At the r2SCAN level, the coincidence interface of Si-terminated CoSi2(111) with Ti(0001) (CSL-type match of 7:12 surface cells, in-plane rotation 10.9°, Ti strain -2.2% and -2.2%) (remark: this method missed its lab check; an idealized interface; the partner has distorted; the interface was relaxed in a higher electronic state; its electronic or magnetic state is unsure) shows a work of adhesion of 4.07 J/m².

At the HSE06 on r²SCAN geometries level, an O atom (bonded to 3 In and 1 Ga; 3.47 Å from the defect) at an O vacancy holding two H (charge +2; as one H on metal and a hydroxyl; the missing O was bonded to 1 In, 1 Ga and 1 Zn; nearest metals Zn at 1.9 Å, Ga at 2.0 Å, In at 2.5 Å, Ga at 2.7 Å and Ga at 3.1 Å) in amorphous InGaZnO4 (remark: such values missed their lab check; a learned potential made the glass; the sign means little, as η is near 1) shows a quadrupole coupling C_Q of ¹⁷O of -2.36 MHz.

According to r²SCAN+rVV10, Co-substituted polar orthorhombic HfO2 with Co on 3.12% of cation sites and 1.56% of the O sites vacant to compensate it (zero stress, single Hf31CoO63 SQS cell, homogeneous polarization switching with polar and spacer layers interchanged) (remark: not checked against measurements) has an energy of the reversed state relative to the start, with the dopants left in place of 18.8 meV per formula unit and a spontaneous polarization (half the charge switched along c) of 51.2 μC/cm².

At the transition-state theory with Eckart tunneling on ωB97M-V//ωB97X-D3(BJ) level, the gas-phase reaction Al(CH3)3 + SiH(OSiH3)3 → AlH(CH3)2 + Si(CH3)(OSiH3)3 (second reactant: a molecular model of a hydride; surface modeled: silica) (remark: not checked against measurements) shows a log10 of the reaction probability per collision (100 °C, high-pressure limit) of -18.3, a log10 of the reaction probability per collision (200 °C, high-pressure limit) of -15.8, a log10 of the reaction probability per collision (300 °C, high-pressure limit) of -14.2 and a log10 of the reaction probability per collision (400 °C, high-pressure limit) of -13.0.

At the CCSD(T)//ωB97X-D3(BJ) level, the gas-phase electron-impact dissociative ionization e + FeOCl2 → FeCl2⁺ + O + 2e (remark: not checked against measurements; some of this molecule's thresholds have a large triples correction) shows a thermochemical threshold energy at 0 K of 12.52 eV.

According to HSE06, a defect pair of substitutional aluminum and an oxygen interstitial defect in silicon (Si) (charge 0, spin 1/2, about Cs symmetry, nucleus: Al with 1 O at 1.69 Å and 3 Si at 2.39 to 2.55 Å, part of the defect, 2.55 Å from the atom with the most spin) (remark: this charge is never the stable one; probably depends on the cell's size; sensitive to the k-mesh) has a quadrupole coupling eQVzz/h of ²⁷Al of 15.4 MHz, a field-gradient asymmetry η of 0.11, a net spin on the atom (in its Voronoi cell) of 0.127 electrons, a net s spin on the atom (in its PAW sphere) of -0.001 electrons, a net p spin on the atom (in its PAW sphere) of 0.041 electrons and a net d spin on the atom (in its PAW sphere) of 0.007 electrons.

At the r²SCAN+rVV10 level, a ferroelectric o-phase (Pca21) Hf0.5Zr0.5O2 (001) layer between two grounded Pt (110) contacts (8 cation planes thick, ordered alloy, fcc Pt strained to fit the film, abrupt single-domain model, polarization counted from cubic fluorite, polarized from bottom to top, with one O moved from the film's outermost layer into the electrode at the top interface, one per 79 Å², neutral cell) (remark: not checked against measurements; the electrode is strained by up to 5.7%; an electrode reconstructed; the defect is spread over several sites; includes a change in the film far from the defect; includes the electrode's rearranging; an unfinished lab check has two electrodes in the wrong order) shows an energy to move that O into the electrode of 3.06 eV.

According to r²SCAN with HSE06 band edges + a polaron self-interaction correction, a calcium-for-silicon substitution in α-silicon nitride (Wyckoff 6c, CN = 4 (N), d_avg = 1.74 Å) has a zero phonon line (electron capture at charge -1) of 3.01 eV, a relaxation energy (electron capture at charge -1) of 0.86 eV, a mean phonon energy (electron capture at charge -1) of 91 meV, a lower bound on the Huang Rhys factor (electron capture at charge -1) of 9.5, a classical barrier to nonradiative capture (electron capture at charge -1) of 1.33 eV and an emission width at 300 K (electron capture at charge -1) of 0.68 eV.

At the r²SCAN-D4//ωB97X-D3(BJ) level, cleavage of the As(CF3)2–CF3 bond in gas-phase As(CF3)3 (remark: not checked against measurements) shows a bond dissociation energy at 0 K of 2.46 eV.

According to binary-encounter-Bethe (BEB) theory on Hartree-Fock orbitals with an ωB97M-V threshold, gaseous Mo(EtCp)H2 (name: (ethylcyclopentadienyl)dihydridomolybdenum) (remark: not checked against measurements; Hartree-Fock's electronic state may differ from DFT's) has a total electron-impact ionization cross section at 8 eV of 0.0547 Å², a total electron-impact ionization cross section at 10 eV of 0.480 Å², a total electron-impact ionization cross section at 12 eV of 1.61 Å², a total electron-impact ionization cross section at 15 eV of 3.87 Å², a total electron-impact ionization cross section at 20 eV of 8.40 Å² and a total electron-impact ionization cross section at 30 eV of 14.9 Å².

According to ωB97M-V//ωB97X-D3(BJ), the Br-loss channel forming SiBr⁻ in DEA to gaseous SiBr2 (remark: not checked against measurements) has a thermochemical threshold energy at 0 K of 2.46 eV.

According to transition-state theory on r²SCAN+rVV10, bis(ethylcyclopentadienyl)ruthenium adsorbed on a full inhibitor layer of benzaldehyde (bound by benzaldehyde → C7H5O* + ½ H2; 2.5 per nm²) on bare Ru(0001) slab (supercell area of 1.57 nm²) (remark: not checked against measurements; with estimated vibrations) has a Arrhenius activation energy of molecular desorption (250 °C) of 0.92 eV, a log10 of the prefactor of molecular desorption in s⁻¹ (250 °C) of 18.2, a log10 of the rate constant of molecular desorption in s⁻¹ (150 °C) of 7.3, a log10 of the rate constant of molecular desorption in s⁻¹ (250 °C) of 9.4 and a log10 of the rate constant of molecular desorption in s⁻¹ (350 °C) of 10.8.

According to PBE0-D3(BJ)//ωB97X-D3(BJ), the gas-phase dissociative electron attachment e⁻ + TeMe(SMe) → Te(SMe)⁻ + CH3 (remark: not checked against measurements) has a thermochemical threshold energy at 0 K of 0.25 eV.

According to harmonic transition-state theory on RPBE//rev-vdW-DF2, the reaction NH2* → NH* + H* on Si-terminated IrSi(011) (axes b < a < c) has a log10 of the forward rate constant in s⁻¹ (200 °C) of -5.6, a log10 of the forward rate constant in s⁻¹ (300 °C) of -2.5, a log10 of the forward rate constant in s⁻¹ (400 °C) of -0.3 and a log10 of the backward rate constant in s⁻¹ (300 °C, per site at unit coverages) of 8.7.

At the scalar-relativistic r²SCAN level, the lithium–titanium neutral-atom pair in isolation (lowest state found, φ defined by V(r) = (Z_1Z_2e²/4πε_0r)φ(r)) (remark: not checked against measurements) shows a screening function (0.07 Å apart) of 0.622, a screening function (0.1 Å apart) of 0.527, a screening function (0.125 Å apart) of 0.465, a screening function (0.15 Å apart) of 0.415, a screening function (0.2 Å apart) of 0.336 and a screening function (0.25 Å apart) of 0.271.

At the r²SCAN with a full core hole level, an O atom (neighbours Zn at 1.87 Å (which has 4 O), In at 2.06 Å (5 O), In at 2.08 Å (6 O)) in a-In–Ga–Zn–O with cation ratio In:Ga:Zn = 4:2:3 (sample 2, generated by quenching, no defect introduced, smeared by 1 eV, energy axis anchored to the peak position measured for ZnO) (remark: not checked against measurements; a learned potential made the glass) shows a peak cross-section of the O K-edge absorption (1st of 3 peaks) of 0.75 Mb, a peak cross-section of the O K-edge absorption (2nd of 3 peaks) of 0.81 Mb and a peak cross-section of the O K-edge absorption (3rd of 3 peaks) of 0.48 Mb.